First-principles data

HSE06 ΔSCF predicts that a Si atom (bonded to 1 H at 1.65 Å, 1 O at 1.72 Å and 3 Si at 2.39 to 2.43 Å; bonded to the added H; 2.1 Å into the Si from the interface) at interstitial H (charge -1; 3.1 Å into the Si from the interface) in a stack of model structure 2 for the SiO2-on-Si(001) system (remark: atoms' shifts narrowly missed their lab check; one small model of the interface; the frozen core made Si's shifts 12% too large in test molecules) has a change in the same atom's Si 2p binding energy on introducing the defect of -1.02 eV.